DFT results

Crystal & Symmetry & Case & Method & Remark & Result \\
\hline
SmRh intermetallic & Pm-3m, no. 221 & - & DFT-r2SCAN & - & formation energy from the elements -0.8 eV/atom \\
CrNi6Ga intermetallic & P4/mmm, no. 123 & - & r²SCAN with spin–orbit coupling & - & MCA constant -0.23 MJ/m³ \\
yttrium ruthenium iridium boride Y2Ru4IrB4 & Fmmm, no. 69 & - & DFT-r2SCAN & - & principal EFG component Vzz at the Ir site -22.9 ×10²¹ V/m²; EFG asymmetry (Ir) 0.76; magnitude of e²qQ/h at the Ir site 452 MHz; maximum iridium nuclear quadrupole resonance (NQR) frequency 247 MHz \\
orthorhombic Sb2O3 & Pccn, no. 56 & substitutional Fe on the Sb site & r²SCAN with HSE06 band edges & further charges may be stable & (-1/-2) charge transition level below the CBM 0.25 eV \\
Li2Mg2P3O9N & P213 & P vacancy & DFT-HSE06 & - & (+3/+1) charge transition level above the VBM 2.45 eV; (+3/+1) charge transition level below the CBM 5.01 eV \\
indium iridium selenide InIrSe3 & R-3, no. 148 & - & DFT-r2SCAN & - & principal EFG component Vzz at the Ir site 3.39 ×10²¹ V/m²; EFG asymmetry (Ir) 0.00 \\
C & Fd-3m, no. 227 & substitutional Bi impurity, under the most favorable growth conditions for the defect & r²SCAN with HSE06 band edges & - & energy of formation for net charge +1 with the electron chemical potential at the VBM 16.22 eV; energy of formation for net charge 0 with the electron chemical potential at the VBM 20.67 eV; energy of formation for net charge -1 with the electron chemical potential at the VBM 25.89 eV \\
Hf3Mn2Rh & P4/mmm & - & r²SCAN with spin–orbit coupling & - & MCA constant -0.50 MJ/m³; magnetic anisotropy energy (MAE) -0.15 meV per magnetic atom \\
lanthanum thulium oxide LaTmO3 & Pnma, no. 62 & La-on-Tm antisite, under the most favorable growth conditions for the defect & r²SCAN with HSE06 band edges & further charges may be stable & formation energy with the Fermi level at midgap 0.99 eV \\
amorphous Bi56Zr27Zn17 oxide & - & - & DFT-r2SCAN & a learned potential made the glass & static dielectric constant 25.849 \\
Y5CoZn4 intermetallic & P4/mmm, no. 123 & - & r²SCAN with spin–orbit coupling & - & MCA constant -0.065 MJ/m³; magnetic anisotropy energy (MAE) -0.089 meV per magnetic atom \\
Mn4Zn5 intermetallic & I4/mmm, no. 139 & - & r²SCAN with spin–orbit coupling & - & Mn orbital moment for magnetization along the c axis 0.008 μ_B; Mn orbital magnetic moment (spin quantization axis along a) 0.008 μ_B \\
BaSn2S5 & Pccn & electrons & r²SCAN with spin–orbit coupling & - & largest ratio of power factor to scattering time at 300 K 5.9 ×10¹⁰ W/(m K² s) \\
La4Al13 intermetallic & C2/m, no. 12 & - & DFT-r2SCAN & - & number of electrons per f.u. not assigned to any atom 0.59 \\
cubic In2O3 & - & interstitial Cr, under the most favorable growth conditions for the defect & r²SCAN with HSE06 band edges & further charges may be stable & energy of formation for net charge +4 with the electron chemical potential at the VBM -5.14 eV; energy of formation for net charge +3 with the electron chemical potential at the VBM -4.83 eV \\
IrBr2Cl6 & C2/c & - & r²SCAN+rVV10 & - & computed electronic band gap Eg with SOC included 0.15 eV \\
Ag2CdSiTe4 & I-42m, no. 121 & neutral vacant Cd site, Cd-rich limit & r²SCAN+rVV10 & ends as Ag on Cd's site, 4.5 Å from a vacancy of Ag & change in total magnetization 0.0 μ_B \\
ordered Hg0.25Cd0.75Te & P-4m2, no. 115 & substitutional Mn on the Cd site, 2f site at (0.5, 0.5, 0.25), at the chemical potential limit giving the lowest defect formation energy & r²SCAN+rVV10 with HSE06 band edges & - & formation energy with the Fermi level at midgap 0.04 eV \\
ordered Ni3In0.5Al0.5 & P4/mmm, no. 123 & - & DFT-r2SCAN & - & lowest plasmon frequency 15.65 eV \\
Ba4CaAg intermetallic & P4/mmm, no. 123 & - & DFT-r2SCAN & - & plasma energy 1.90 eV; vF,rms 3.56 ×10⁵ m/s; product of resistivity and mean free path 50.1 ×10⁻¹⁶ Ω m²; minimum unscreened plasma frequency 0.99 eV; highest plasma frequency ωp in any direction 2.22 eV; ρ × λ (best axis) 36.4 ×10⁻¹⁶ Ω m² \\
Y5PtGa2 intermetallic & Pbam, no. 55 & - & DFT-r2SCAN & - & principal EFG component Vzz at the Pt site 24.2 ×10²¹ V/m²; EFG asymmetry (Pt) 0.75 \\
manganese rhodium gallium germanide Mn2Rh4GaGe & R-3m, no. 166 & - & r²SCAN with spin–orbit coupling & - & Mn orbital moment for magnetization along the c axis 0.021 μ_B; Mn orbital magnetic moment (spin quantization axis along a) 0.021 μ_B \\
Ti2PdPt2 & P4/mbm & - & DFT-r2SCAN & - & principal EFG component Vzz at the Pd site 1.99 ×10²¹ V/m² \\
indium vanadium oxide InV3O9 & C2/c, no. 15 & conduction electrons & r²SCAN with spin–orbit coupling & - & largest ratio of power factor to scattering time at 600 K 8.9 ×10¹⁰ W/(m K² s); largest ratio of power factor to scattering time at 900 K 9.2 ×10¹⁰ W/(m K² s) \\